First-principles data

* C6H8O4 [P1], at 4 GPa: r²SCAN+rVV10 (remark: doubtful) average electron effective mass 2.33 m_0